Computed values

According to GAM, a Mo4Nb5Ru(110) slab [P4/mmm, tetragonal] (slab thickness = 9.0 Å) (remark: doubtful: it includes the strain energy of another functional's geometry) has a surface formation energy of 3.02 J m⁻².
At the MACE-MPA-0 (machine-learned potential) level, a (101)-oriented surface of FeSi2 (iron disilicide) [P4/mmm, tetragonal] (slab thickness = 9.5 Å) shows a surface formation energy of 1.65 J m⁻².
According to LDA+SOC, a CoFe2(110) slab [I4/mmm, tetragonal] (slab thickness = 4.0 Å) (remark: doubtful: it includes the strain energy of another functional's geometry) has a surface formation energy of 2.82 J m⁻².
In experiments on Sn (I41/amd), the mean surface energy is 0.685 J/m² (in Sn vapour, wire stretching). According to WC, a body-centered tetragonal tin(101) slab [I4/mmm, tetragonal] (slab thickness = 10.3 Å) (remark: doubtful: it includes the strain energy of another functional's geometry) has a surface formation energy of 0.48 J m⁻².
At the HSE06 level, a Ba2N3Nb(001) slab [C2/c, monoclinic] (slab thickness = 6.6 Å) shows a surface formation energy of 0.67 J m⁻².
According to HSE03, the (11-20) surface of VNiGa [P-6m2] (10.1 Å film) (remark: doubtful: it includes the strain energy of another functional's geometry) has a surface formation energy of 2.16 J m⁻².
According to r2SCAN, a CsNaS2Zn(001) slab [C2/c, monoclinic] (slab thickness = 8.2 Å) has a surface formation energy of 0.37 J m⁻².
According to optB88-vdW, the (110) surface of Ba2GaSn6 [Fm-3m] (10.8 Å film) (remark: doubtful: it includes the strain energy of another functional's geometry) has a surface formation energy of 0.48 J m⁻².
According to r2SCAN, a Ba2H6Mg(111) slab [Fm-3m, cubic] (slab thickness = 18.4 Å) has a surface formation energy of 0.32 J m⁻².
According to r2SCAN, a Pb3SSe2(010) slab [P21/m, monoclinic] (slab thickness = 4.3 Å) has a surface formation energy of 0.22 J m⁻².
According to r2SCAN+SOC, a Mo3TaTi2(110) slab [P4mm, tetragonal] (slab thickness = 4.4 Å) (remark: doubtful: it includes the strain energy of another functional's geometry) has a surface formation energy of 2.51 J m⁻².
At the PET-OMat-S (machine-learned potential) level, a Mg3SSe2(100) slab [Immm, orthorhombic] (slab thickness = 7.6 Å) shows a surface formation energy of 0.67 J m⁻².
At the HISS level, the (100) surface of Ca2ZrO4 [Pbam] (5.7 Å film) (remark: doubtful: it includes the strain energy of another functional's geometry) shows a surface formation energy of 1.58 J m⁻².
At the PBEsol level, a PtTeY2(11-20) slab [R3m, rhombohedral] (slab thickness = 6.2 Å) shows a surface formation energy of 1.11 J m⁻².
According to HSE06, an Ag4Au3Sn2(001) slab [C2/m, monoclinic] (slab thickness = 16.7 Å) (remark: doubtful: it includes the strain energy of another functional's geometry) has a surface formation energy of 0.88 J m⁻².
According to HSEsol, a CMoV(11-20) slab [P3m1, trigonal] (slab thickness = 5.9 Å) (remark: doubtful: it includes the strain energy of another functional's geometry) has a surface formation energy of 3.88 J m⁻².
At the r2SCAN level, the (110) surface of Y2RuNi [Fm-3m] (7.1 Å film) shows a surface formation energy of 1.49 J m⁻².
According to HSE06, a CGe4(110) slab [C2/m, monoclinic] (slab thickness = 10.8 Å) (remark: doubtful: it includes the strain energy of another functional's geometry) has a surface formation energy of 1.05 J m⁻².
According to r2SCAN, a Cu2Sc3(110) slab [P4/mmm, tetragonal] (slab thickness = 9.1 Å) has a surface formation energy of 1.30 J m⁻².
According to HSE06, an Al4BaPt4(100) slab [I4/m, tetragonal] (slab thickness = 8.7 Å) (remark: doubtful: it includes the strain energy of another functional's geometry) has a surface formation energy of 1.25 J m⁻².
According to PET-OMAD-S (machine-learned potential), a CaInMg(100) slab [P4/nmm, tetragonal] (slab thickness = 13.4 Å) has a surface formation energy of 0.72 J m⁻².
According to HSE06, an AsBiPd(001) slab [P213, cubic] (slab thickness = 6.3 Å) (remark: doubtful: it includes the strain energy of another functional's geometry) has a surface formation energy of 0.54 J m⁻².
At the PBEsol level, an AgK2Rb3Sb2(10-10) slab [R-3m, rhombohedral] (slab thickness = 8.7 Å) shows a surface formation energy of 0.35 J m⁻².
At the PBEsol level, the (010) surface of ScNiP [Pnma] (5.6 Å film) shows a surface formation energy of 2.17 J m⁻².